DFT results

r2SCAN+rVV10 predicts that the reaction Si-O + HCl → Si-Cl + H-O of one molecule with one Si-O bond in non-crystalline La2Si2O7 (at a representative 1.66 Å Si–O bond, attacked Si coordinated by 4 O, leaving O by 2 Si, Si–O–Si angle 118°, before adsorption of the molecule) (remark: a learned potential made the glass) has a q_Bader(attacked Si) of 3.21 e and a Bader charge of the leaving oxygen of -1.65 e.

r2SCAN+rVV10 predicts that the band of the bend of CH bonded to two C and Ru (mixed with the C-C stretch of CH bonded to two C and Ru; the 3rd highest in wavenumber of 5 such; 2 modes per cell) at the reacting site after the step O-H* + RuCp2 → O-Ru(C5H5)* + CpH on hydroxylated α-Al2O3(0001), with 15.3 bridging OH per nm² (1.4 nm² cell) (remark: such values missed their lab check in r2SCAN+rVV10; the product may have lower forms) has a harmonic wavenumber of the lowest mode in the band of 994 cm⁻¹ and a harmonic vibrational frequency of the band's highest mode of 1000 cm⁻¹.

GGA-PBEsol predicts that S on the Ni site at the CSL interface between Si-terminated NiSi2(111) and Ta-terminated TaN(0001) in the WC structure (A = 0.88 nm² per solute, coincidence lattice of 7:12 surface meshes, azimuthal rotation 10.9°, TaN strained by -1% and -1%) (remark: the same calculation in r2SCAN missed its lab check; an idealized interface, with no sites tried inside the TaN; the conductor would break within itself first) has a free-surface minus interface segregation energy per solute atom (Rice-Wang, negative = embrittling), with the solute on the NiSi2 fracture surface of -0.95 eV.

rev-vdW-DF2 gives an ordered monolayer of the amine C18H39N (R-NH2 → RNH2*, R = octadecyl) on bare Ti(0001) substrate (3.85 × 10¹⁴ molecules/cm², 2 per cell) (remark: r2SCAN+rVV10's magnetism here may be an artefact; without spin, though the layer may be magnetic) a N_gauche in the tails of 0 per cell, a ⟨N_bonds⟩ (molecule–surface) of 1 per molecule and a mean bond length between adsorbate N and surface Ti of 2.23 angstrom.

PBEsol ΔSCF on r2SCAN+rVV10 geometries gives a surface As atom (bonded to Ga, and to O and Ru of the adsorbate; 1.5 Å above the adsorbate-free surface's top heavy atom) beside intact adsorbed RuO4 on bare In0.5Ga0.5As(110) (coverage 0.69 per nm²) (remark: its lab check passed, but had no case like this; the alloy is an ordered stand-in; a bond of the surface opens; less sure, as electrons probably drifted into a level that the hole pulls down) an As 3d5/2 CLS relative to the substrate component of 1.14 eV.

RPBE//r2SCAN+rVV10 gives the etch step H2O2(g) → H2O (near the surface, with no covalent bond to it) + O (on a further Si), with the surface's Si-Si parted, and Si-H formed (the first reaction of H2O2 near the Si-Si back bond of (*Si)3Si(OH)) on Si(111) with a monolayer of H (one on each outermost Si atom) (computational cell spanning 1.15 nm² in the surface plane) (remark: r2SCAN+rVV10 missed its lab check on barriers; another bond may react more easily) an Ea (from the adsorbed state) of 0.76 eV, an energy of the transition state with respect to the infinitely separated reactants of 0.71 eV and an Ea (reverse) of 3.37 eV.

r2SCAN molecular dynamics gives a recoiling P atom in InP (space group F-43m) (bonded to 4 In, 144-atom cell at 0 K, kicked about 3° off [-1-1-1], 3° from pointing at a bonded neighbour, on a line that passes 0.1 Å from the In atom 2.5 Å ahead) (remark: may be off, as a trajectory didn't conserve energy well) a peak kinetic energy of the most energetic secondary recoil for a primary recoil of 17.2 eV of 8.6 eV.

rev-vdW-DF2//r2SCAN+rVV10 predicts that the etch step (*N)SiF3 + HCl(g) → *NH + SiClF3(g) (HCl breaking the last Si-N back bond; once the site has reacted with 2 HF) on OH/NH-terminated β-Si3N4(0001) (6.0 OH/nm², 6.0 NH/nm²) (computational cell spanning 1.50 nm² in the surface plane) (remark: not checked against measurements; a proton is already shared or passed in the adsorbed state; other bonds change too; the reference surface relaxed to a lower form; the surface is metastable, as it has a lower form) has an adsorption energy E_ads before reaction (negative = exothermic) of -0.81 eV.

PBEsol ΔSCF on r2SCAN+rVV10 geometries predicts that a C atom (bonded to 3 H and C; one of 8 alike) of intact adsorbed Ti(OiPr)4 on adsorbate-free Mo(110) (adsorbate coverage of 0.65 per nm²) (remark: not checked against measurements) has a core-level C 1s binding-energy shift (relative to C bonded to 3 H and C in gaseous Ti(OiPr)4, after adding the adsorbate-free surface's work function) of -0.27 eV.

r2SCAN+rVV10//rev-vdW-DF2 predicts that the reaction CuCl* → Cu* + Cl* on Al-terminated θ-CuAl2(001) precovered with 5.5 Cu per nm² (1.46 nm² of surface per periodic cell) (remark: the same calculation in rev-vdW-DF2 missed its lab check on clean surfaces' barriers; the surface itself rearranges; an adsorbed state may be short-lived; the layer has a lower arrangement that the search missed; the layer rearranges into a lower form than its reference; a lower path, on which other bonds change too, may exist) has an activation energy of the reverse reaction from the separately adsorbed products of 0.52 eV.

LAK on r2SCAN geometries gives an O atom (bonded to 1 Ga and 3 Zn; 3.98 Å from the defect) at interstitial H (charge +1; as a hydroxyl; nearest metals Zn at 2.2 Å, Zn at 2.6 Å, Ga at 2.7 Å, Ga at 2.8 Å and In at 2.9 Å) in amorphous In-Ga-Zn oxide (In:Ga:Zn = 1:2:1) (remark: such values missed their lab check; a learned potential made the glass) a ¹⁷O quadrupolar coupling constant C_Q of -3.02 MHz.

PBEsol ΔSCF on r2SCAN+rVV10 geometries gives a surface O atom (bonded to H and Hf, and to Sn of the adsorbate; 0.1 Å above the adsorbate-free surface's top heavy atom) beside intact adsorbed Sn(NMe2)4 on surface-hydroxylated m-HfO2(-111) (2.3 OH_t and 2.3 OH_br per nm²) (adsorbate coverage of 0.76 per nm²) (remark: its lab check passed, but had no case like this; at best metastable, as a reacted form is lower) an EB(O 1s) (adsorbate-free surface E_vac = 0, calibrated to one experimental line) of 536.54 eV and an O 1s CLS relative to the substrate component of 1.20 eV.

r²SCAN gives a Cr_Zn center in ordered Mg0.25Zn0.75Se (space group P-43m) (ordered alloy) a net atomic charge of Cr from Bader analysis, defect charge state +2 of 1.29 e, a net atomic charge of Cr from Bader analysis, defect charge state +1 of 1.26 e, a net atomic charge of Cr from Bader analysis, defect charge state 0 of 1.12 e and a net atomic charge of Cr from Bader analysis, defect charge state -1 of 0.80 e.

r2SCAN with semicore states gives a Ga atom (bonded to 4 O at 1.83 to 1.86 Å) in amorphous InGaZnO_x (In/Ga/Zn molar ratio 1/4/1) (defect-free quenched configuration #4) (remark: such values missed their lab check; a learned potential made the glass) a ⁷¹Ga quadrupole coupling C_Q (eQV_zz/h) of -9.3 MHz.

r²SCAN predicts that Ge (Fd-3m) with V on 0.781% of the Ge sites (3.4×10²⁰ cm⁻³) (periodic array of neutral dopants, at the undoped r2SCAN lattice, no spin-orbit coupling, conduction band edge taken at L) (remark: not checked against measurements) has a ΔEV on doping (host-core aligned) of -0.046 eV, a valence-band-edge spectral weight after doping of 91 %, a V contribution to the valence band maximum of 4.9 %, a VBM exchange splitting ΔEex (minority − majority) of 0.056 eV, a dopant-induced CB edge shift (host-core reference) of 0.044 eV and a retained spectral weight at the conduction band minimum (CBM) of 93 %.

r2SCAN+rVV10 predicts that the band of the bend of OH bonded to two Zn (one mode per cell) at the reacting site after the step O-H* + O-SiH3* → (O)2SiH2* + H2 (earlier: SiH3(NiPr2) binds at O-H and loses NiPr2 as HNiPr2) on amorphous InGaZnO4 with 6.9 OH/nm² (cell covering 1.2 square nanometres) (remark: one small patch, and a learned potential made the glass; the product may have lower forms) has a contrib. of named motion to band of 73 %.

RPBE on r2SCAN+rVV10 geometries gives a polar Pca2_1 Hf0.5Zr0.5O2(111) slab between the (0001) faces of two ruthenium electrodes shorted together (6 cation planes thick, ordered alloy, hcp Ru strained to fit the film, abrupt single-domain model, polarization counted from cubic fluorite, with V in place of all the outermost cations and 1/2 O added for each outermost cation at its top interface) (remark: not checked against measurements) an energy difference between polarization states (up minus down) of -0.37 J/m^2.

RPBE on rescaled rev-vdW-DF2 geometries gives a single Nb dopant replacing a host atom 1.8 Å under the Cu(100) surface (remark: the same calculation in rev-vdW-DF2 missed its lab check on pure metals) a ΔE_sub (Nb from Nb(s), Cu to Cu(s)) of 1.01 eV and an E_seg (vs. equivalent site 5.4 Å deep, negative when this site is preferred) of -0.06 eV.

PBE0-D3(BJ)/SMD//B3LYP-D4 predicts that aqueous Ti–N bond scission via acid hydrolysis with H3O⁺ in a TiF3-NH2 cluster representing the oxidized surface of titanium nitride (extra explicit H2O: 3, etchant: 1 mol/L, reaction type: hydrolysis) (remark: this method missed its lab check; includes the metal's uptake of water; the metal may hold too few waters) has a G_rel of the reactant complex (RC) at 25 °C, with the infinitely separated reactants set to zero of -80.8 kJ/mol, a ΔG(separated reactants → TS) at 25 °C for Ti–N rupture of -9.9 kJ/mol and a ΔG of the product complex vs. separated reactants (25 °C) of -109.8 kJ/mol.

TASK on r2SCAN+rVV10 geometries predicts that a shorted capacitor of polar (Pca21) HfO2 (001) between Mo(110) electrodes (8 cation planes thick, bcc Mo strained to fit the film, abrupt single-domain model, polarization counted from cubic fluorite, with 1 O added for each outermost cation at its top interface, polarized toward the top interface) (remark: not checked against measurements) has an out-of-plane electric field in the film (negative when opposite to the polarization) of 0.3 MV/cm.

r²SCAN predicts that a single F atom inserted into amorphous Hf41Si11N48 (averaged over the simulated samples) (remark: not checked against measurements; a learned potential made the glass) has a ZPE correction to E_perm from F2 gas of 0.02 eV.

r2SCAN with semicore states predicts that an In atom (bonded to 6 O at 2.07 to 2.23 Å) in amorphous indium-gallium oxide (2:1 In:Ga) (defect-free quenched configuration #8) (remark: such values missed their lab check, which had only other elements; a learned potential made the glass) has a nuclear quadrupole interaction constant C_Q(¹¹⁵In) of 177 MHz.

RPBE gives Al_3 on clean RuAl(110) (best structure from the search, no reaction with the substrate) (remark: the same calculation in r2SCAN+rVV10 missed its lab check) an island binding energy per atom with respect to well-separated adatoms (> 0 if bound) of 0.03 eV, a detachment energy of one atom to an isolated adatom of 0.03 eV, an energy per atom above the bulk-metal reference of -0.64 eV and an energy released per atom on forming the adsorbed cluster from free gas-phase atoms (positive if exothermic) of 3.80 eV.

r2SCAN+rVV10 gives the band of the antisymmetric Mg-F stretch of F bonded to three Mg (mixed with the Mg-F stretch of F bonded to three Mg; motion of the slab's own bonds; 15 modes per cell) on fluorinated MgO(111), with 13.1 bridging F per nm² (cell covering 0.9 square nanometres) (remark: not checked against measurements) an IR intensity per cell with the field normal to the surface of 0.0 km/mol.